First-principles data

K2NiF4-type calcium orthogermanate / DFT (r2SCAN) / Pugh's ratio B/G: 1.62 / P-wave velocity V_P: 8.01 km/s / transverse sound velocity: 4.67 km/s / average acoustic velocity: 5.18 km/s / T_D: 680 K / minimal lattice thermal conductivity (k_min): 1.9 W m⁻¹ K⁻¹
orthorhombic Cd₂OS (space group Cmc2₁) / DFT (r2SCAN) / elastic tensor component C11: 129 GPa / elastic tensor component C12: 62.1 GPa / elastic tensor component C13: 60.7 GPa / elastic tensor component C22: 135 GPa / elastic tensor component C23: 75.6 GPa / elastic tensor component C33: 83.2 GPa